First-principles data

WC-type MoC, (0001) plane strained biaxially by -2%
functional: HSE03
N(E) within ~0.2 eV of E_F: 0.161 states/eV per atom
average electron speed at the Fermi level: 6.279 10⁵ m/s
strain energy: 23.43 meV per atom
mean in-plane normal stress in the tension-positive convention: -19.20 GPa

WMoRu3Rh3 intermetallic (space group Amm2)
functional: HISS
N(E) within ~0.2 eV of E_F: 0.343 states/eV per atom

ScAg2Zn (space group Fm-3m)
functional: r²SCAN+D3(BJ)-ATM+SOC
N(E) within ~0.2 eV of E_F: 0.564 states/eV per atom
average electron speed at the Fermi level: 5.435 10⁵ m/s

Ti7AlN2 (space group Fm-3m)
functional: DFT (r2SCAN)
N(E) within ~0.2 eV of E_F: 0.997 states/eV per atom

AlMo5 intermetallic (space group Cmmm)
functional: WC
N(E) within ~0.2 eV of E_F: 0.813 states/eV per atom

La2Ni intermetallic (space group I4/mcm)
functional: vdW-DF-cx
N(E) within ~0.2 eV of E_F: 1.136 states/eV per atom

ZrPd2Au (space group I4/mmm)
functional: WC
N(E) within ~0.2 eV of E_F: 0.335 states/eV per atom
average electron speed at the Fermi level: 5.792 10⁵ m/s

Hf2WAl3 intermetallic (space group R-3m), uniaxially strained by -1.5% along [0001]
functional: DFT (r2SCAN)
N(E) within ~0.2 eV of E_F: 0.566 states/eV per atom
strain energy: 2.936 meV per atom
uniaxial normal stress (compression negative): -3.723 GPa

Pt4NbV3 intermetallic (space group I4/mmm)
functional: DFT (LDA)
N(E) within ~0.2 eV of E_F: 0.696 states/eV per atom

barium iridium rhodium oxide BaIrRhO6 (space group P312), uniaxially strained by +0.5% along [0001]
functional: DFT (LDA)
N(E) within ~0.2 eV of E_F: 0.672 states/eV per atom
strain energy: 0.087 meV per atom
uniaxial normal stress (compression negative): 0.360 GPa

PtPd2 intermetallic (space group Cmcm)
functional: rev-vdW-DF2
N(E) within ~0.2 eV of E_F: 1.963 states/eV per atom

TaHfWMo intermetallic (space group P4mm)
functional: r²SCAN+SOC
N(E) within ~0.2 eV of E_F: 1.172 states/eV per atom
average electron speed at the Fermi level: 4.628 10⁵ m/s

Pd2AgAl intermetallic (space group P4/mmm)
functional: DFT-PBEsol
N(E) within ~0.2 eV of E_F: 0.295 states/eV per atom
average electron speed at the Fermi level: 8.852 10⁵ m/s
G_VRH: 56.57 GPa
VRH Young's modulus: 151.7 GPa
elastic constant C11: 233.5 GPa
elastic constant C12: 107.0 GPa

LaTi2Ga2 intermetallic (space group I4/mmm), lattice fixed to that of LaSc2Ga2
functional: r²SCAN+rVV10
N(E) within ~0.2 eV of E_F: 0.883 states/eV per atom
spin polarization ratio near the Fermi energy: 11.73 %
highest spin moment of any atom: 1.008 μB

LaAu5Zn intermetallic (space group I-4m2)
functional: mBEEF
N(E) within ~0.2 eV of E_F: 0.394 states/eV per atom

zinc phosphide Zn7P (space group Fm-3m), lattice fixed to that of Cu7P
functional: hybrid DFT (HSE06)
N(E) within ~0.2 eV of E_F: 0.237 states/eV per atom

La4Mg3Ga (space group R-3m), -1.5% uniaxial strain along [1-100]
functional: DFT-PBEsol
N(E) within ~0.2 eV of E_F: 0.994 states/eV per atom
strain energy: 1.197 meV per atom
uniaxial normal stress (compression negative): -0.922 GPa

CrRh intermetallic (space group P4/mmm)
functional: DFT (LDA)
N(E) within ~0.2 eV of E_F: 0.891 states/eV per atom
average electron speed at the Fermi level: 4.357 10⁵ m/s

Ta2PtPd (space group Cmmm)
functional: DFT-PBEsol
N(E) within ~0.2 eV of E_F: 0.641 states/eV per atom
average electron speed at the Fermi level: 5.473 10⁵ m/s
G_VRH: 107.4 GPa
VRH Young's modulus: 281.9 GPa
Drude plasma energy ħω_p averaged over directions: 6.264 eV
bulk resistivity × MFP, directional mean: 8.076 10⁻¹⁶ Ω m²

cobalt germanide Co3Ge2 (space group R-3m)
functional: r²SCAN+rVV10
N(E) within ~0.2 eV of E_F: 0.666 states/eV per atom
spin polarization ratio near the Fermi energy: -18.38 %
highest spin moment of any atom: 1.049 μB

NiAs-type ScTe (space group P6_3/mmc)
functional: SCAN
N(E) within ~0.2 eV of E_F: 0.767 states/eV per atom

AuAg4In intermetallic (space group P3m1)
functional: hybrid DFT (HSE06)
remark: doubtful
N(E) within ~0.2 eV of E_F: 0.227 states/eV per atom

HfPdCuSi2 (space group I-4m2)
functional: TM
N(E) within ~0.2 eV of E_F: 0.271 states/eV per atom

WIr2Cu (space group I4/mmm)
functional: HSEsol
N(E) within ~0.2 eV of E_F: 0.326 states/eV per atom
average electron speed at the Fermi level: 7.586 10⁵ m/s